With r2SCAN+rVV10, we obtain for GeP₂S (space group #31) a volume of 21.2 Å3/atom.
Calculations on PbCl2-type ThS₂ with HSEsol yield a calculated energy gap of 1.54 eV.